{"formula": "F at the Σ3 (112)[1-10] symmetric tilt grain boundary in fcc Cu", "case": "most stable interstitial site, one solute atom per 0.63 nm²", "xc": "r2SCAN meta-GGA", "remark": "this method missed its lab check", "impurity segregation energy with respect to the substitutional position in bulk Cu (negative = attractive) [eV]": -0.44}
{"formula": "Co at the Cu(111)/TaN(0001) coincidence interface with N-terminated WC-type TaN", "case": "solute at the most compressed of the Cu sites, 0.66 nm² of interface per solute, matching 4:3 surface unit cells, rotated 30°, TaN at -0.6% and -0.6% strain", "xc": "r2SCAN meta-GGA", "remark": "not checked against measurements; an idealized interface, with no sites tried inside the TaN", "impurity segregation energy with respect to the substitutional position in bulk Cu (negative = attractive) [eV]": -0.04}
{"formula": "fluorine at the coincidence-lattice interface of copper (111) with the nitrogen-terminated (111) face of TiN", "case": "1 solute per 0.66 nm², 4:3 surface unit cell match, twist angle 30°, TiN strain -2.4% and -2.4%", "xc": "DFT (PBEsol)", "remark": "not checked against measurements; an idealized interface, with no sites tried inside the TiN", "energy change on moving the solute from a substitutional site in bulk Cu to the most stable segregation site [eV]": -0.73}
{"formula": "Si at the coincidence interface of Cu(111) with Ta-terminated trigonal Ta2N(0001)", "case": "substituting for Cu 3.1 Å from the interface plane, one solute atom per 0.72 nm², matched at 13:9 surface cells, rotated by 13.9°, Ta2N strained by -1.2% and -1.2%", "xc": "r2SCAN meta-GGA", "remark": "not checked against measurements; an idealized interface, with no sites tried inside the Ta2N", "impurity segregation energy with respect to the substitutional position in bulk Cu (negative = attractive) [eV]": -0.05}
{"formula": "F at the coincidence interface of Cu(111) with β-Si3N4(0001)", "case": "one solute atom per 0.50 nm², matched at 9:1 surface cells, rotated by 0°, Si3N4 strained by -0.3% and -0.3%", "xc": "RPBE", "remark": "not checked against measurements; an idealized interface, with no sites tried inside the Si3N4", "energy change on moving the solute from a substitutional site in bulk Cu to the most stable segregation site [eV]": -2.70}
{"formula": "Ag at the coincidence boundary between Cu (111) and 3C-SiC (-1-1-1) terminated by C", "case": "solute on an Cu site, 0.9 Å from the interface, 0.72 nm²/solute, 13:9 matched surface cells, rotated 13.9°, SiC strained by -1.4%/-1.4%", "xc": "r2SCAN meta-GGA", "remark": "not checked against measurements; an idealized interface, with no sites tried inside the SiC", "impurity segregation energy with respect to the substitutional position in bulk Cu (negative = attractive) [eV]": 0.08}
{"formula": "Zr at the CSL interface of Cu(111) with two graphene layers", "case": "most stable interstitial site, one solute atom per 0.66 nm², matched at 12:13 surface cells, rotated by 16.1°, graphene strained by -1.5% and -1.5%", "xc": "r²SCAN+rVV10", "remark": "not checked against measurements; an idealized interface, with no sites tried inside the graphene", "impurity segregation energy with respect to the substitutional position in bulk Cu (negative = attractive) [eV]": 0.71}
{"formula": "Si segregated to the coincidence interface between Cu(111) and Ru(0001)", "case": "occupying the Cu lattice site 3.2 Å from the boundary plane, 0.72 nm² of interface per impurity atom, 13:12 surface cell coincidence, in-plane misorientation 16.1°, Ru slab strained by -2.7% and -2.7%", "xc": "r2SCAN meta-GGA", "remark": "not checked against measurements; an idealized interface, with no sites tried inside the Ru", "impurity segregation energy with respect to the substitutional position in bulk Cu (negative = attractive) [eV]": -0.04}
{"formula": "S at the coherently matched interface of an h-BN bilayer with Cu(111)", "case": "solute at the most compressed of the Cu sites, 0.66 nm² of interface per solute, matching 1:1 surface unit cells, rotated 0°, BN at 0.7% and 0.7% strain", "xc": "r²SCAN+rVV10", "remark": "not checked against measurements; an idealized interface, with no sites tried inside the BN", "impurity segregation energy with respect to the substitutional position in bulk Cu (negative = attractive) [eV]": -0.06}
{"formula": "Al segregated to the coincidence interface between Cu(111) and Ti(0001)", "case": "interfacial solute density of one atom per 0.66 nm², 4:3 surface cells in coincidence at 30°, titanium layer strained by -0.6% and -0.6%", "xc": "RPBE", "remark": "not checked against measurements; an idealized interface, with no sites tried inside the Ti", "energy change on moving the solute from a substitutional site in bulk Cu to the most stable segregation site [eV]": -0.02}
{"formula": "Bi at the Cu(111)/α-Al2O3(0001) coincidence interface with Al-terminated α-Al2O3", "case": "substituting on the most open Cu site, one solute atom per 0.72 nm², matched at 13:4 surface cells, rotated by 13.9°, Al2O3 strained by -4.2% and -4.2%", "xc": "r2SCAN meta-GGA", "remark": "not checked against measurements; an idealized interface, with no sites tried inside the Al2O3; the cell's two interfaces act on each other across the thin layer", "impurity segregation energy with respect to the substitutional position in bulk Cu (negative = attractive) [eV]": -1.48}
{"formula": "Co at the coincidence interface of Cu(111) with N-terminated wurtzite AlN(000-1)", "case": "one solute atom per 0.72 nm², matched at 13:9 surface cells, rotated by 13.9°, AlN strained by -2.2% and -2.2%", "xc": "r2SCAN meta-GGA", "remark": "not checked against measurements; an idealized interface, with no sites tried inside the AlN", "energy change on moving the solute from a substitutional site in bulk Cu to the most stable segregation site [eV]": -0.27}